First-principles data

r2SCAN gives rhenium solute at the Σ9 (221)[1-10] coincidence-site-lattice symmetric tilt boundary in bcc molybdenum (substituting on the most compressed Mo site, one solute atom per 0.89 nm²) (remark: this method missed its lab check) a segregation energy from a substitutional site in bulk Mo (negative if bound) of -0.51 eV.